Sc3Ti2N5 [R-3m] / r2SCAN meta-GGA / formation energy: -2.1 eV per atom
orthorhombic HfBa₂Te₄ [Pbam, #55] / r²SCAN+rVV10 / formation energy: -1.6 eV per atom